Calculated properties

Formula  Space group  System  Theory  Result
Co2Ni4Cu  R-3m  -  Meep, on r²SCAN  extinction ratio of the wire-grid polariser at a wavelength of 365 nm 26.1 dB; transmittance of the wire-grid polariser at a wavelength of 365 nm 71 %
Nd2IrAg  P2_1/m  -  DFT-r2SCAN  volume 24.8 A^3/atom
hexagonal lanthanum trihydroxide  -  -  G0W0 with spin-orbit coupling  computed energy gap 6.49 eV
Ca5Sn2As6  Pbam  (100) surface  r²SCAN+rVV10  IP 3.37 eV